Calculated properties

CaP2 in P21/m by HSE06 -> calculated band-gap energy 0.00 eV
Li$_{2}$AcBS$_{4}$ in I$\bar{4}$2m by r2SCAN -> calculated band-gap energy 2.28 eV
Au$_{5}$Cu in P$\bar{6}$2m by HSEsol -> calculated band-gap energy 0.00 eV
(110) Ba$_{2}$SeTe surface in P4/mmm, 6.8 Å thick film by HISS+SOC -> calculated band-gap energy 2.80 eV
RhNi$_{4}$Al$_{5}$ in P4/mmm by r2SCAN -> calculated band-gap energy 0.00 eV
Cu$_{2}$B$_{2}$S$_{2}$TeSe in C2 by HSE06 -> calculated band-gap energy 2.18 eV
Ti4AgAl5 in P4/mmm, (110) surface, 4.0 Å film by r2SCAN+D3(BJ) -> calculated band-gap energy 0.00 eV
HgPF$_{6}$Br in P1, sheet, thickness of 2 layers by rVV10 (remark: doubtful: the gap is so narrow that the bands may be crossed or inverted) -> calculated band-gap energy 0.04 eV
(100) tetragonal barium peroxide surface in I4/mmm, 3.8 Å thick film by r2SCAN -> calculated band-gap energy 3.14 eV
InSn2Sb in I-42d, (110) surface, 7.0 Å film by mBEEF -> calculated band-gap energy 0.00 eV
(110) TiPd surface in P4/mmm, 21.7 Å thick film by rev-vdW-DF2 -> calculated band-gap energy 0.00 eV
(101) AuGaSe$_{2}$ surface in P4$_{2}$/m, 8.8 Å thick film by PBEsol -> calculated band-gap energy 1.86 eV
CaZn$_{3}$Ge$_{2}$ in C2/m by r2SCAN -> calculated band-gap energy 0.00 eV
(010) α-ruthenium tetraphosphide surface in P2$_{1}$/c, 4.7 Å thick film by GW (G₀W₀@r2SCAN) -> calculated band-gap energy 0.93 eV [experimental value: bulk RuP4 (r, CdP4 type, P21/c): band gap 0.38 eV (powder, 300 to 500 K, thermal gap, twice the resistivity activation energy, resistivity vs temperature)]
Cd$_{6}$MgZnS$_{8}$ in Pm by HSE06 -> calculated band-gap energy 2.44 eV
ReOF$_{2}$ in C2/m by HISS -> calculated band-gap energy 0.00 eV
(110) Pt$_{2}$ZnSi$_{2}$ surface in C2/m, 8.2 Å thick film by PBEsol -> calculated band-gap energy 0.00 eV
(110) WCo$_{2}$Al surface in P4/mmm, 9.6 Å thick film by HSE06 -> calculated band-gap energy 0.00 eV
sodium hydrosulfide (NaHS) in Pmc2$_{1}$ by HSE06 -> calculated band-gap energy 4.23 eV
(100) Y$_{5}$AsSb$_{4}$ surface in I4/mmm, 4.3 Å thick film by HSE06 -> calculated band-gap energy 1.12 eV
(110) HfTi$_{4}$C$_{2}$N$_{3}$ surface in I4mm, 6.5 Å thick film by HSE06 -> calculated band-gap energy 0.00 eV
(100) GaAlAsSb surface in Pmm2, 6.3 Å thick film by HSE06 -> calculated band-gap energy 0.41 eV
Sr$_{2}$Ni$_{3}$, (100) film, ca. 8 Å thick, outermost strontium exchanged for calcium by r2SCAN -> calculated band-gap energy 0.00 eV
YInSe$_{3}$ in P2$_{1}$/m by LDA -> calculated band-gap energy 1.12 eV
(100) Nb$_{7}$Ru surface in I4/mmm, 4.6 Å thick film by HSE12s -> calculated band-gap energy 0.00 eV
ZrTi2Ni9 in R-3m by LDA -> calculated band-gap energy 0.00 eV
(101) Pd$_{5}$Ni surface in P4/mmm, 5.3 Å thick film by HSE06 -> calculated band-gap energy 0.00 eV
ZrNbCAs in P$\bar{3}$m1 by HSE06 -> calculated band-gap energy 0.00 eV
(100) CsAg$_{3}$Se$_{2}$ surface in C2/m, 15.2 Å thick film by HSE06 -> calculated band-gap energy 0.92 eV
Ti5Co3Al2 in P4/mmm, (101) surface, 11.3 Å film by BEEF-vdW -> calculated band-gap energy 0.00 eV
tetragonal RbLi2F3 in I4/mmm, no. 139, (100) slab, t_film = 9.6 Å by HSE06 -> calculated band-gap energy 7.50 eV
SrCaWO5 in P1 by WC -> calculated band-gap energy 3.54 eV